Computed values

compound, case, theory, remark, result
rearranged OH-terminated amorphous SiO2 with 4.1 OH/nm² replaced by F, "removal of one surface atom as SiF4(g), 1.45 nm^2 surface supercell", HSE06//r2SCAN+rVV10, "not checked against measurements; a rebuilt layer, which a real surface needn't reach; an upper bound; one patch of a glass that a learned potential made", "lowest removal energy found among the sites, with any ligands supplied by the surface 8.32 eV"
gas-phase reaction YCp2(NEt2) → YCp2 + NEt2, -, r2SCAN-D4//PBE0-D3(BJ), not checked against measurements, BDE at 298 K 325.1 kJ/mol
unimolecular decomposition of MoOFCl(g) to MoOCl(g) and F(g), -, r2SCAN-D4//ωB97X-D3(BJ), not checked against measurements, BDE(0 K) 5.68 eV
perovskite-type SrTiO3 in which calcium replaces 4 of the strontium atoms in 8 formula units, "one quasi-random cell, (001) film at +2% biaxial strain, space group Pm", DFT-PBEsol, not checked against measurements; for one orientation of the dopants, mean of the two in-plane principal stresses (tension taken as positive) 3.3 GPa
SiO2 on Si(001) (model 2), O atom (bonded to 2 Si at 1.59 to 1.60 Å with an angle of 168°; 1.5 Å from the defect's centre; 0.3 Å into the amorphous SiO2 from the interface) at a regular Si-Si bond with added H and Cl (charge 0; 1.0 Å into the Si from the interface) in a stack, r2SCAN ΔSCF on HSE06 geometries, atoms' shifts narrowly missed their lab check; one small model of the interface, "O 1s core-electron binding energy shift (ΔCEBE), zeroed at the interior average of the amorphous SiO2 film without the defect -0.43 eV"
one boron atom incorporated in delta-phase Ni2Si at the nickel lattice site 0.7 Å below the (100) surface terminated by nickel, b < a < c setting, r2SCAN+rVV10 on rescaled rev-vdW-DF2 geometries, the same calculation in rev-vdW-DF2 missed its lab check on pure metals; the clean slab may be magnetic, "substitutional formation energy E_f (μ_B from gaseous BH3 minus 3/2 H2, μ_Ni from ferromagnetic solid Ni) 0.07 eV"
elementary step CH3C* → CH3* + C* on NiSi(111) with mixed Ni/Si termination, -, optB88-vdW//rev-vdW-DF2, not checked against measurements; the surface itself rearranges, reaction energy for separately adsorbed reactants and products -0.06 eV
clean Ir(111) surface, "O atom (bonded to Mo) of intact adsorbed MoO2Cl2, adsorbate coverage of 0.98 per nm²", PBEsol ΔSCF on r2SCAN+rVV10 geometries, "its lab check passed, but had no case like this; partly dissociated, with a bond stretched by over 18%; at best metastable, as a reacted form is lower", oxygen 1s electron binding energy below the Fermi level after calibration against a single experimental peak 529.67 eV
L21 Ni2NbAl, -, TASK, not checked against measurements; the lattice has imaginary phonons at 295 K in one or more functionals, ρ₀λ figure of merit in the constant-mean-free-path approximation 12.6 ×10⁻¹⁶ Ω m²
amorphous In-Ga-Zn oxide (In:Ga:Zn = 1:3:2), "O atom (bonded to 2 In and 1 Ga; 3.17 Å from the defect) at interstitial H (charge -1; as a hydroxyl; nearest metals Zn at 2.4 Å, Zn at 2.5 Å, Zn at 2.8 Å, In at 2.9 Å and Ga at 2.9 Å)", DFT (r2SCAN), "not checked against measurements; a learned potential made the glass; metals trap two of the electrons, and in HSE06 such forms are almost never as stable as charge +1; without the cell's charged background, about 0.2 eV higher per unit of positive charge; with the core hole its sign may differ", initial-state chemical shift of the O 1s binding energy from its mean in the defect-free film -0.50 eV; initial-state ΔBE(O 1s) vs. the same atom without the defect -0.14 eV
c-BAs, "substitutional Cl impurity at the As site, defect conc. 1E20/cm³, zero charge, 2 unpaired e⁻", r2SCAN + T-matrix and Boltzmann transport, this method missed its lab check; leaves out scattering by the defect's spin or reorientation, average rate of phonon scattering by defects at 1.5 THz 0.70 ns⁻¹; average rate of phonon scattering by defects at 2 THz 2.4 ns⁻¹; average rate of phonon scattering by defects at 3 THz 19 ns⁻¹; average rate of phonon scattering by defects at 4 THz 86 ns⁻¹; average rate of phonon scattering by defects at 6 THz 59 ns⁻¹; average rate of phonon scattering by defects at 8 THz 52 ns⁻¹
gas-phase reaction SiCl(CH3)3 + Si(OH)2(OSiH3)2 → Si(CH3)3(OSi(OH)(OSiH3)2) + HCl, second reactant: a molecular model of a geminal silanol; surface modeled: silica, transition-state theory with Eckart tunneling on ωB97M-V//ωB97X-D3(BJ), not checked against measurements, log10(k_∞/cm³ molecule⁻¹ s⁻¹) at 100 °C -30.6; log10(k_∞/cm³ molecule⁻¹ s⁻¹) at 200 °C -27.8; log10(k_∞/cm³ molecule⁻¹ s⁻¹) at 300 °C -25.9; log10(k_∞/cm³ molecule⁻¹ s⁻¹) at 400 °C -24.5
host O atom near the interface of a-SiO2 on a-InGaZnO4, "0.1 Å into the amorphous SiO2 from interface 2, total charge +1, reaction: O-H → H on another O, sought towards the channel's middle", r2SCAN + transition-state theory with a kT/h prefactor, one path at one site in one model; not checked against measurements, "log10 of the ZPE-corrected forward rate constant in s⁻¹ at 125 °C 3.4; log10 of the ZPE-corrected forward rate constant in s⁻¹ at 400 °C 7.5; log10 k_−1 (k_−1 in s⁻¹, reverse step, ZPE-corrected) at 125 °C -3.3; log10 k_−1 (k_−1 in s⁻¹, reverse step, ZPE-corrected) at 400 °C 3.5"
perovskite SrTiO3 with 4 Ba for Sr in 8 formula units, "one quasi-random cell, (001) film clamped to the lattice of SrRuO3, space group P42mc, pseudocubic axes a ≤ b", r2SCAN+rVV10, "this method missed its lab check; for one orientation of the dopants; the cell is polar, so this may be a frozen ferroelectric's response; r2SCAN+rVV10 missed a lab check of how strain shifts anatase's soft mode; omits the quantum motion that keeps real SrTiO3 non-polar", soft-mode frequency ω_s in the a direction 77 cm⁻¹; ω_soft (E ∥ b) 77 cm⁻¹; frequency of the c-polarised soft phonon 165 cm⁻¹; relative contribution of the soft mode to the lattice dielectric constant along a 0.95; proportion of the ionic dielectric response along b arising from the soft phonon 0.95; fractional soft-mode contribution to ε_ion along c 0.25
clean Ru(0001) surface, "C atom (bonded to 2 H, C and Al, and to Ru of the surface; one of 2 alike) of intact adsorbed AlEt3, adsorbate coverage of 0.99 per nm²", r2SCAN on r2SCAN+rVV10 geometries, "partly dissociated, with a bond stretched by over 18%", "ground-state partial charge on C from Bader analysis -0.36 e; Bader charge on C in the core-hole state, including the charge of the hole -1.17 e; screening electrons gained by the adsorbate with the core hole (Bader count, which overstates charge transfer) 0.68; range of initial-state C 1s core-level shifts among like atoms (max − min) 0.12 eV"
amorphous 2:1:2 indium-gallium-zinc oxide, "In atom (bonded to 6 O; to 5 O without the defect; 2.81 Å from the defect) at interstitial H (charge -1; as a hydroxyl; nearest metals Zn at 2.5 Å, In at 2.6 Å, Ga at 2.6 Å, Zn at 2.6 Å and Zn at 2.7 Å)", DFT (r2SCAN), "such values missed their lab check, which had only other elements; a learned potential made the glass; it may ionize in a larger cell; metals trap two of the electrons, and in HSE06 such forms are almost never as stable as charge +1", ¹¹⁵In NMR quadrupolar coupling parameter C_Q 186 MHz; electric field gradient asymmetry parameter 0.77
amorphous 2:2:1 indium-gallium-zinc oxide, "O atom (bonded to 3 Ga; 2.38 Å from the defect) at interstitial H (charge -1; as H on metal; nearest metals Ga at 1.7 Å, Zn at 1.8 Å, Zn at 2.7 Å, Ga at 3.0 Å and Ga at 3.1 Å)", DFT (r2SCAN), "not checked against measurements; a learned potential made the glass; usually not the lowest form at this charge; without the cell's charged background, about 0.2 eV higher per unit of positive charge; with the core hole its sign may differ", initial-state chemical shift of the O 1s binding energy from its mean in the defect-free film -0.24 eV; initial-state ΔBE(O 1s) vs. the same atom without the defect -0.47 eV
the reaction CH3NCH* → CH3NC* + H* on Rh(111), -, optB88-vdW//rev-vdW-DF2, not checked against measurements, reaction energy for separately adsorbed reactants and products 0.03 eV
amorphous InGaZnO4, "Ga atom (neighbours O at 1.82, 1.86 and 1.87 Å; H at 1.60 Å; nearest metal Ga at 3.14 Å; 1.6 Å from the defect) at an O vacancy holding two H (charge 0; as two H on metals; the missing O was bonded to 1 In, 1 Ga and 1 Zn; nearest metals Ga at 1.8 Å, Zn at 2.2 Å, In at 2.3 Å, Zn at 2.8 Å and Ga at 3.6 Å)", HSE06 ΔSCF on r2SCAN geometries, not checked against measurements; a learned potential made the glass; includes a lasting rearrangement of the glass, gallium 2p core-level binding energy minus its mean value in the film without defects 0.27 eV
"P42/nmc tetragonal ZrO2, Mg on 6.25% of cation sites, compensating O vacancies on 3.12% of O sites", "lattice-matched to the polar phase's (111) plane under +2% biaxial strain, own minimum-energy orientation, cation disorder from a single Zr30Mg2O62 SQS", r2SCAN+rVV10, "the tetragonal cell is distorted, and is tetragonal only on average", "cell volume normalized per cation site 34.00 Å³; average in-plane normal stress, (σ_1 + σ_2)/2, tension positive 4.1 GPa"
gas-phase ligand exchange InCp + Al(CH3)3 → In(CH3) + Al(CH3)2Cp, -, ωB97M-V//ωB97X-D3(BJ), not checked against measurements, enthalpy of reaction at 298 K 99.7 kJ/mol; ΔG of reaction at 100 °C and 1 bar 97.0 kJ/mol; ΔG of reaction at 200 °C and 1 bar 96.3 kJ/mol; ΔG of reaction at 300 °C and 1 bar 95.5 kJ/mol; ΔG of reaction at 400 °C and 1 bar 94.8 kJ/mol
"single Ti atom on unsupported 1H-phase WS2 monolayer with a W vacancy and three of the S atoms bonded to it also missing, cut from the upper face", "adatom arriving from the upper side, at its relaxed position, 77-atom periodic layer", HSE06+rVV10 on r2SCAN+rVV10 geometries, -, "HOMO energy relative to the vacuum level on the atom's side -6.07 eV; LUMO level, with the atom-side vacuum level as zero -5.25 eV"
amorphous 1:3:6 indium-gallium-zinc oxide, metal with a share of the trapped electrons at interstitial H (charge -1; with two electrons trapped on metals), r2SCAN ΔSCF, "not checked against measurements; a learned potential made the glass; without the cell's charged background, about 0.2 eV higher per unit of positive charge; some sites may ionize in a larger cell; some sites include a lasting rearrangement of the glass; most sites are probably less stable than at charge +1", "In 3d XPS binding-energy shift from the element's average in the defect-free film (mean over 11 In-occupied sites) -0.50 eV; minimum In 3d core-level shift (CLS) across 11 In sites, referenced to the mean In binding energy in the defect-free film -1.02 eV; highest In 3d core-level shift among 11 In sites, relative to the mean In 3d binding energy of the defect-free film -0.02 eV; Zn 2p XPS binding-energy shift from the element's average in the defect-free film (mean over 10 Zn-occupied sites) -0.10 eV; minimum Zn 2p core-level shift (CLS) across 10 Zn sites, referenced to the mean Zn binding energy in the defect-free film -1.06 eV; highest Zn 2p core-level shift among 10 Zn sites, relative to the mean Zn 2p binding energy of the defect-free film 0.42 eV"
cubic Y2O3, Au interstitial, DFT (r2SCAN), the guest may have taken a host atom's site, distance between Au and its nearest neighbor O in the -1 charge state 2.36 angstrom